Computed values

Task: estimate the r²SCAN result for Al4RhScSn (P4/mmm) (+1% equibiaxial strain in (100)).
Answer: lattice constant c 6.892 Å, density 4.904 g/cm³, mean distance to the nearest neighbour 2.659 Å, shortest distance from Sc to its first shell of neighbours 2.996 Å, longest distance from Sc to its first shell of neighbours 3.033 Å and strain normal to the (100) plane -0.486 %

Task: estimate the r2SCAN+D4 result for C4H9PO4S (Pc).
Answer: volume 11 Å³/atom